Ca3FeO4 in Pmmm was studied in r2SCAN, where its atomic volume equals 13.2 Å^3/atom.